Computed values

Zr$_{5}$TaRu$_{8}$Ga$_{2}$ (space group P2/m), (100) biaxial strain, ε = +0.8% | DFT (PBEsol) | near-Fermi-level density of states (DOS, window half-width ≈ 0.4 eV): 0.300 states/eV per atom | ΔE vs. the undeformed cell: 2.074 meV per atom | average in-plane stress (tensile positive): 2.608 GPa
bismuth monotelluride (space group P4/mmm) | MS1 | near-Fermi-level density of states (DOS, window half-width ≈ 0.4 eV): 0.479 states/eV per atom | total energy with respect to the NaCl-type structure: -2.71 meV per atom
CoIrSb$_{2}$O$_{8}$ (space group P-1), (010) biaxial strain, ε = -1.5% | DFT (PBEsol) | near-Fermi-level density of states (DOS, window half-width ≈ 0.4 eV): 0.472 states/eV per atom | ΔE vs. the undeformed cell: 3.373 meV per atom | average in-plane stress (tensile positive): -3.005 GPa
Au$_{8}$In$_{2}$Bi (space group P-1), (100) in-plane biaxial strain of +1.6%, no out-of-plane cell relaxation | OFR2 | near-Fermi-level density of states (DOS, window half-width ≈ 0.4 eV): 0.332 states/eV per atom
W$_{2}$Re$_{2}$S$_{5}$Te$_{3}$ (space group P3m1), (0001) biaxial strain, ε = +2% | r2SCAN+D3(BJ) | near-Fermi-level density of states (DOS, window half-width ≈ 0.4 eV): 0.406 states/eV per atom | ΔE vs. the undeformed cell: 9.891 meV per atom | average in-plane stress (tensile positive): 3.710 GPa
CoPt$_{6}$Ni$_{5}$ (space group Immm) | N12 | near-Fermi-level density of states (DOS, window half-width ≈ 0.4 eV): 1.460 states/eV per atom | spin polarisation near the Fermi level: -38.46 % | maximum local spin moment: 1.852 Bohr magnetons
WAsS$_{5}$ (space group C2/c), in the unit cell of WPS$_{5}$ | r2SCAN meta-GGA | near-Fermi-level density of states (DOS, window half-width ≈ 0.4 eV): 0.377 states/eV per atom
Co$_{9}$Se$_{8}$ (space group Fm-3m) | r2SCAN meta-GGA | near-Fermi-level density of states (DOS, window half-width ≈ 0.4 eV): 0.514 states/eV per atom
tungsten pentoxide (space group C2/c), (001) biaxial strain, ε = -3% | r2SCAN meta-GGA | near-Fermi-level density of states (DOS, window half-width ≈ 0.4 eV): 0.316 states/eV per atom | ΔE vs. the undeformed cell: 23.43 meV per atom | average in-plane stress (tensile positive): -9.742 GPa
Pd$_{2}$As (space group Cmc2$_{1}$), (001) biaxial strain, ε = -2.4% | DFT (PBEsol) | near-Fermi-level density of states (DOS, window half-width ≈ 0.4 eV): 0.360 states/eV per atom | ΔE vs. the undeformed cell: 9.683 meV per atom | average in-plane stress (tensile positive): -4.346 GPa
Pb$_{3}$Mn$_{5}$S$_{8}$ (space group P3m1) | r2SCAN meta-GGA (remark: not the ground state) | near-Fermi-level density of states (DOS, window half-width ≈ 0.4 eV): 0.107 states/eV per atom | spin polarisation near the Fermi level: -0.80 % | maximum local spin moment: 4.474 Bohr magnetons
Ti5NbIr6 (space group Immm) | r2SCAN+SOC | near-Fermi-level density of states (DOS, window half-width ≈ 0.4 eV): 0.570 states/eV per atom
PuCd$_{3}$ (space group Pm-3m) | DFT-LDA (remark: not the ground state) | near-Fermi-level density of states (DOS, window half-width ≈ 0.4 eV): 2.734 states/eV per atom | G$_{Hill}$: 13.82 GPa | E$_{Hill}$: 38.65 GPa | max. Γ phonon freq. (computed cell): 118.4 cm⁻¹ | maximum local spin moment: 5.223 Bohr magnetons | Poisson's ratio ν$_{H}$ in the Hill approximation: 0.399
Pt6CuSb (space group I4/mmm) | vdW-DF3-opt1 | near-Fermi-level density of states (DOS, window half-width ≈ 0.4 eV): 0.747 states/eV per atom
Sc$_{6}$Co$_{3}$AsP$_{2}$ (space group C2), 7.5 GPa | BEEF-vdW | near-Fermi-level density of states (DOS, window half-width ≈ 0.4 eV): 0.683 states/eV per atom
IrCo$_{2}$Ni$_{8}$ (space group C2/m), under uniaxial strain of -1% in the [010] direction | DFT (PBEsol) | near-Fermi-level density of states (DOS, window half-width ≈ 0.4 eV): 1.365 states/eV per atom | spin polarisation near the Fermi level: -43.74 % | maximum local spin moment: 1.736 Bohr magnetons | ΔE vs. the undeformed cell: 0.590 meV per atom | tension-positive uniaxial stress: -1.732 GPa
HfTiZn$_{4}$Al$_{6}$ (space group I-42m) | r2SCAN+D3(BJ)-ATM | near-Fermi-level density of states (DOS, window half-width ≈ 0.4 eV): 0.390 states/eV per atom
Ta2Nb2MoP5 (space group P-6m2), -2.25% uniaxial strain along [11-20], other dimensions held | BEEF-vdW | near-Fermi-level density of states (DOS, window half-width ≈ 0.4 eV): 0.305 states/eV per atom
Al$_{4}$B$_{2}$P$_{5}$Sb (space group P3m1) | M06-SX (remark: doubtful) | near-Fermi-level density of states (DOS, window half-width ≈ 0.4 eV): 0.070 states/eV per atom
Y2Pt10Al3Ga (space group Amm2) | r2SCAN meta-GGA | near-Fermi-level density of states (DOS, window half-width ≈ 0.4 eV): 0.227 states/eV per atom
PtV$_{2}$SnS$_{8}$ (space group P2/m) | optB86b-vdW | near-Fermi-level density of states (DOS, window half-width ≈ 0.4 eV): 0.549 states/eV per atom | spin polarisation near the Fermi level: 55.64 % | maximum local spin moment: 1.144 Bohr magnetons
Hf$_{2}$CoNiSi$_{2}$Ge$_{2}$ (space group P1), P1 configuration, 38% heteroatomic pairs | optPBE-vdW | near-Fermi-level density of states (DOS, window half-width ≈ 0.4 eV): 0.390 states/eV per atom
Fe$_{6}$GaAl$_{5}$ (space group Cmmm), NM calculation | BEEF-vdW | near-Fermi-level density of states (DOS, window half-width ≈ 0.4 eV): 1.480 states/eV per atom | E − E$_{FM}$ (reference started ferromagnetic): 41.54 meV per Fe atom
Sc$_{3}$VC$_{2}$P$_{2}$ (space group P-3m1) | r2SCAN meta-GGA | near-Fermi-level density of states (DOS, window half-width ≈ 0.4 eV): 0.393 states/eV per atom
ZrRu$_{6}$Si$_{5}$ (space group Cmmm) | r2SCAN meta-GGA | near-Fermi-level density of states (DOS, window half-width ≈ 0.4 eV): 0.272 states/eV per atom
Nb$_{2}$Mn$_{2}$FeAl (space group Cmcm) | HISS | near-Fermi-level density of states (DOS, window half-width ≈ 0.4 eV): 0.482 states/eV per atom | spin polarisation near the Fermi level: 17.88 % | maximum local spin moment: 3.413 Bohr magnetons
Mn2Fe3AlS8 (space group R-3m) | r2SCAN meta-GGA | near-Fermi-level density of states (DOS, window half-width ≈ 0.4 eV): 0.263 states/eV per atom | spin polarisation near the Fermi level: -57.89 % | maximum local spin moment: 3.949 Bohr magnetons
WVO$_{4}$ (space group I4$_{1}$md), under uniaxial strain of +1.5% in the [100] direction | DFT (PBEsol) | near-Fermi-level density of states (DOS, window half-width ≈ 0.4 eV): 0.408 states/eV per atom | ΔE vs. the undeformed cell: 2.760 meV per atom | tension-positive uniaxial stress: 6.163 GPa
Ca2NiO4 (space group I4/mmm), no spin | mBEEF | near-Fermi-level density of states (DOS, window half-width ≈ 0.4 eV): 0.621 states/eV per atom
YGa$_{12}$ (space group Fm-3m) | DFT-LDA | near-Fermi-level density of states (DOS, window half-width ≈ 0.4 eV): 0.215 states/eV per atom
Hf$_{2}$S$_{3}$Te (space group C2/m) | DFT-LDA | near-Fermi-level density of states (DOS, window half-width ≈ 0.4 eV): 0.158 states/eV per atom
lithium ruthenate (space group Immm) | DFT (PBEsol) | near-Fermi-level density of states (DOS, window half-width ≈ 0.4 eV): 0.463 states/eV per atom | spin polarisation near the Fermi level: -7.36 % | maximum local spin moment: 0.482 Bohr magnetons